{"formula": "RbCaVCl6", "sg": "P312", "case": "neutral Rb interstitial, 27-atom cell", "xc": "HSE06", "remark": "doubtful", "calculated maximum bandgap in the neighbourhood of the Fermi energy [eV]": 2.929}